Calculated properties

HfF4(100) with a single extra HfF4 formula unit, ligand transfer F* + Hhfac → hfac* + HF, which hands hfac to the added Hf atom (originally bonded to 6 F), lateral cell area of 1.52 nm² by r2SCAN+rVV10 -> Bader atomic charge of the reacting hafnium atom in the transition-state structure 2.90 e, Bader atomic charge of the reacting fluorine atom in the transition-state structure -0.75 e, Bader atomic charge of the reacting hydrogen atom in the transition-state structure 0.78 e
amorphous HfO2 with 6.7 F per nm², ligand transfer F* + Al(CH3)3 → CH3* + AlF(CH3)2, which hands CH3 to a top Hf atom (originally bonded to 5 F and 1 O), 1.19 nm² cell by r2SCAN+rVV10 (remark: one patch of a glass that a learned potential made; the surface is metastable, as it has a lower form) -> Bader atomic charge of the reacting hafnium atom in the transition-state structure 2.75 e, Bader atomic charge of the reacting fluorine atom in the transition-state structure -0.86 e, Bader atomic charge of the reacting aluminum atom in the transition-state structure 2.48 e, Bader atomic charge of the reacting carbon atom in the transition-state structure -0.56 e